r²SCAN predicts that a Ga atom (bonded to 4 O; 3.34 Å from the defect) at an O vacancy holding one H (charge -1; as H on metal; the missing O was bonded to 2 Ga and 2 Zn; nearest metals Ga at 1.6 Å, Ga at 2.1 Å, Zn at 2.4 Å, Zn at 3.3 Å and Zn at 3.4 Å) in a-GaZnO (Ga:Zn = 2:1) (remark: such values missed their lab check; a learned potential made the glass; metals trap two of the electrons; includes a lasting rearrangement of the glass) has a ⁷¹Ga quadrupole coupling C_Q (eQV_zz/h) of 12.4 MHz and a quadrupolar asymmetry parameter η<sub>Q</sub> of 0.38.
LAK on r2SCAN geometries gives a Ga atom (bonded to 4 O at 1.86 to 1.92 Å) in a-InGaO (In:Ga = 1:5) (defect-free, quenched sample 7) (remark: such values missed their lab check; a learned potential made the glass) a ⁷¹Ga quadrupole coupling C_Q (eQV_zz/h) of -23.0 MHz.
r²SCAN predicts that a Ga atom (bonded to 4 O; 3.47 Å from the defect) at interstitial H (charge -1; as a hydroxyl; nearest metals Ga at 2.5 Å, Ga at 2.8 Å, Ga at 2.8 Å, Ga at 2.8 Å and Zn at 3.2 Å) in a-GaZnO (Ga:Zn = 5:1) (remark: such values missed their lab check; a learned potential made the glass; metals trap two of the electrons) has a ⁷¹Ga quadrupole coupling C_Q (eQV_zz/h) of 24.5 MHz and a quadrupolar asymmetry parameter η<sub>Q</sub> of 0.69.